reaction of the H₂PO₄⁻ anion with SiF₃–OSi(OH)₃ (model compound for SiO₂) that cleaves the Si–O linkage in water, 3 additional explicit water molecules, 1 M etchant, associative mechanism; ωB97M-V/C-PCM//B3LYP-D4 (remark: this method missed its lab check; in ωB97M-V/SMD it lies below a neighboring minimum, so is no barrier from that side); Gibbs energy of the third transition state relative to the separated reactants (H transfer, 25 °C): -18.7 kJ/mol
porous organosilicate glass (SiCOH) with a CH3:Si ratio of 2:3 (Si₂₇C₁₈O₄₅H₅₄ model), reaction Si-CH3 + NH3 → Si-NH2 + CH4 of one molecule with one Si-CH3 bond, a single 1.84 Å bond, picked for its low TS energy, between the attacked Si (bound to 3 O, 1 C) and the leaving C (bound to 3 H, 1 Si, angles to the bond 109°, 112°, 112°); rev-vdW-DF2 on r2SCAN+rVV10 geometries (remark: not checked against measurements; the glass is a bond-switching model); energy of the molecule beside the bond before it reacts (relative to the free gas and the empty glass): -0.24 eV
w-ZnO:Mg with Mg at 75% of cation sites, fully relaxed, one Mg₃₆Zn₁₂O₄₈ SQS, lowest unconstrained polarization switching pathway found for 48 f.u.; PBEsol (remark: not checked against measurements; the path passes a structure below both polar states; its saddle is one of uniform reversal); switching barrier: 12.7 meV per formula unit
the gas-phase dissociative ionization e⁻ + Mo(NtBu)F → Mo(NtBu) + F⁺ + 2 e⁻; B2GP-PLYP-D3(BJ)//ωB97X-D3(BJ) (remark: not checked against measurements; a ground state's spin is unsure; spin-contaminated); thermochemical threshold energy at 0 K: 23.60 eV
clean Co(0001) surface, C atom (bonded to H, O and C, and to Co of the surface) of intact adsorbed MeCHO, adsorbed at an areal density of 1.19/nm²; r2SCAN+rVV10; bond length C-H: 1.09 Å; bond length C-O: 1.37 Å; bond length C-C: 1.49 Å; bond length C-Co (to the surface): 1.99 Å; height above the adsorbate-free surface's top heavy atom: 2.1 Å
one added water molecule (whole or as two hydroxyls) in amorphous In-Ga oxide (In:Ga = 1:2), at a site beside a void where it rests at charge 0 as two hydroxyls, with O bonded to Ga at 1.85 Å, Ga at 1.87 Å, and O bonded to In at 2.18 Å, In at 2.22 Å, Ga at 2.25 Å, Fermi level at the conduction band minimum, against water vapour; HSE06 (relaxed in HSE06) (remark: a learned potential made the glass; not checked against measurements, and a related check on crystals missed; without dispersion; one site in one model); formation energy (charge 0): -0.18 eV
a-In-Zn-O (cation ratio In:Zn = 1:1), O atom (bonded to 3 In; to 4 In without the defect; 1.87 Å from the defect) at an O vacancy (charge +2; the missing O was bonded to 4 In; nearest metals In at 1.8 Å, In at 2.3 Å, In at 2.7 Å, In at 2.7 Å and In at 3.4 Å); r2SCAN (remark: not checked against measurements; a learned potential made the glass; the structure isn't a minimum in HSE06; includes a lasting rearrangement of the glass; without the cell's charged background, about 0.2 eV higher per unit of positive charge; with the core hole its sign may differ); initial-state O 1s binding-energy shift (relative to its element's mean in the defect-free film): -0.09 eV; initial-state O 1s binding-energy shift (relative to the same atom without the defect): -0.43 eV
w-ZnO:Ca with Ca at 8.33% of cation sites, (0001) film, equibiaxial strain -2%, one SQS realization, cell contents Zn₄₄Ca₄O₄₈; r2SCAN+rVV10 (remark: not checked against measurements); longitudinal sound speed along c at open circuit: 6.66 km/s
amorphous InGaZnO_x (In/Ga/Zn molar ratio 1/3/6), O atom (bonded to 1 In and 2 Zn; to 1 In and 3 Zn without the defect; 3.48 Å from the defect) at an O vacancy holding two H (charge +2; as one H on metal and a hydroxyl; the missing O was bonded to 1 In, 1 Ga and 2 Zn; nearest metals Ga at 1.9 Å, Zn at 2.0 Å, Zn at 2.2 Å, In at 3.1 Å and Ga at 3.5 Å); LAK on r2SCAN geometries (remark: such values missed their lab check; a learned potential made the glass; the sign means little, as η is near 1); quadrupole coupling C_Q of ¹⁷O: -4.48 MHz
[Zn(HPO₄)(H₂O)₅] in aqueous solution, octahedral, singlet, ligand bound by 1 phosphoryl O, protonated at phosphoryl O; ligand, in any protonation state: phosphate; ωB97M-V/SMD//B3LYP-D4 with 12 explicit outer waters; total intrinsic atomic orbital charge on the outer waters: 0.03 e
single Cu adatom on clean α-Al₂O₃(0001); HSE06//r2SCAN+rVV10 (remark: the same calculation in r2SCAN+rVV10 missed its lab check on barriers); hopping diffusion barrier in the easiest direction: 0.192 eV
chromium–barium neutral-atom pair in isolation, lowest electronic state found, relative to the separated-atom limit; scalar-relativistic CCSD(T) (remark: not checked against measurements); interaction energy (2.8 Å apart): -0.223 eV
dissociation of adsorbed CH₂CH into adsorbed C₂H₂ and H on Ru(101̄5); rev-vdW-DF2 (remark: this method missed its lab check); activation barrier from the adsorbed reactant: 0.32 eV
aqueous [SiF5(OH)]²⁻, octahedral, singlet; ωB97M-V/SMD//B3LYP-D4 with 12 explicit outer waters; total intrinsic atomic orbital charge on the outer waters: -0.40 e
dissociation of adsorbed MoCl₅ into adsorbed MoCl₄ and Cl on Mo(321); harmonic transition-state theory on rev-vdW-DF2 (remark: this method missed its lab check on barriers; the saddle has no imaginary mode on a rigid slab; it probably has a faster way to split; the saddle is mainly another motion than the bond's breaking; further bonds break past the saddle); log10 of the forward rate constant in s⁻¹ (200 °C): 12.3; log10 of the forward rate constant in s⁻¹ (300 °C): 12.3; log10 of the forward rate constant in s⁻¹ (400 °C): 12.3; log10 of the backward rate constant in s⁻¹ (300 °C, per site at unit coverages): 1.5; log10 of the reaction probability per collision from the gas (300 °C): 0.0
a-Si₃N₄ slab terminated by NH₂ (4.3 nm⁻²) and NH (4.3 nm⁻²), bis(cyclopentadienyl)ruthenium adsorbed on a full inhibitor layer of butanal (bound by butanal → C4H8O*; 0.9 per nm²), surface cell area 1.16 nm²; transition-state theory on r2SCAN+rVV10 (remark: not checked against measurements; one patch of a glass that a learned potential made; the slab has a lower form; with estimated vibrations); Arrhenius activation energy of molecular desorption (250 °C): 0.81 eV; log10 of the prefactor of molecular desorption in s⁻¹ (250 °C): 16.3; log10 of the rate constant of molecular desorption in s⁻¹ (150 °C): 6.6; log10 of the rate constant of molecular desorption in s⁻¹ (250 °C): 8.5; log10 of the rate constant of molecular desorption in s⁻¹ (350 °C): 9.7
monoclinic zirconium(IV) oxide, Cl substituting for O neighboring a native O interstitial, charge +1, on the O site with 3 Zr at 2.05 to 2.16 Å, atom: O with 1 O at 1.49 Å and 2 Zr at 2.14 to 2.26 Å, part of the defect; r2SCAN ΔSCF (remark: such values missed their lab check); core-level O 1s binding-energy shift (relative to the mean over O's sites in the perfect crystal): 2.13 eV; initial-state part of the O 1s shift (relative to the mean over O's sites in the perfect crystal): 2.07 eV; final-state (screening) part of the O 1s shift (relative to the mean over O's sites in the perfect crystal): 0.06 eV
amorphous InGaZnO4 of low density (5.53 g/cm³), In atom (bonded to 6 O; 3.83 Å from the defect) at interstitial H (charge -1; as H on metal; nearest metals Zn at 1.6 Å, Ga at 2.0 Å, Zn at 3.0 Å, Zn at 3.1 Å and In at 3.2 Å); LAK on r2SCAN geometries (remark: such values missed their lab check, which had only other elements; a learned potential made the glass; usually not the lowest form at this charge); quadrupole coupling C_Q of ¹¹⁵In: -210 MHz
TaF₅ adsorbed on the N termination of epsilon-TaN(101̄1); r2SCAN+rVV10//rev-vdW-DF2 (remark: the same calculation in rev-vdW-DF2 missed its lab check on binding energies; some starts fell apart, so it may be short-lived); harmonic free energy of adsorption at 10 Pa (200 °C): -2.49 eV; harmonic free energy of adsorption at 10 Pa (300 °C): -2.20 eV; harmonic free energy of adsorption at 10 Pa (400 °C): -1.92 eV
elemental silicon-I, interstitial H neighboring interstitial O, spin state with total moment 0 μB for defect charge +1 and 1 μB for defect charge 0; DD-r2SCAN (remark: one charge is never the lowest (negative U); such values missed their lab check); relaxation energy (charge +1, from the geometry of charge 0): 0.09 eV; Huang Rhys factor (charge +1, from the geometry of charge 0): 2.9; effective phonon energy (charge +1, along the +1/0 configuration coordinate): 31 meV; relaxation energy (charge 0, from the geometry of charge +1): 0.06 eV; Huang Rhys factor (charge 0, from the geometry of charge +1): 2.7; effective phonon energy (charge 0, along the +1/0 configuration coordinate): 22 meV
unimolecular gas-phase decomposition of GeH(SiH₃) to GeH + SiH₃; CCSD(T)//ωB97X-D3(BJ) (remark: not checked against measurements); bond dissociation energy at 0 K: 2.41 eV
a-In-Zn-O (cation ratio In:Zn = 1:5), O atom (bonded to 1 In and 3 Zn; 2.58 Å from the defect) at interstitial H (charge -1; as H on metal; nearest metals Zn at 1.6 Å, Zn at 1.7 Å, Zn at 2.4 Å, Zn at 2.6 Å and Zn at 3.1 Å); HSE06 on r2SCAN geometries (remark: such values missed their lab check; a learned potential made the glass; usually not the lowest form at this charge); quadrupole coupling C_Q of ¹⁷O: 5.09 MHz
Pca21-phase Hf₀.₅Zr₀.₅O₂ doped with 3.12% Al and 3.12% Y (cation-site basis) and containing 1.56% compensating O vacancies (O-site basis), mechanically free, single Hf₁₅Zr₁₅AlYO₆₃ SQS, monodomain, long axis as 1, polarization as 3, sign of P taken from the fluorite reference; r2SCAN+rVV10 (remark: not checked against measurements); elastic constant C11: 350 GPa; elastic constant C22: 389 GPa; elastic constant C33: 387 GPa; elastic constant C23: 129 GPa; elastic constant C13: 106 GPa; elastic constant C12: 138 GPa
hydrogenated a-C containing 36 atom % H (C₉₆H₅₄ supercell), one H2 molecule, bottleneck site of one cell, centred 1.43 Å from the nearest atom of the original gas-free glass, encircled by 26 C ring atoms, nearest contact hydrogen to hydrogen at 1.68 Å; r2SCAN+rVV10 (remark: the glass is a bond-switching model); length of the hop over the barrier: 7.0 Å; largest net move of an atom of the glass in the hop over the barrier: 0.1 Å; barrier of that single hop from its shallower side (at coarser settings): 0.80 eV; barrier of that single hop from its deeper side (at coarser settings): 0.91 eV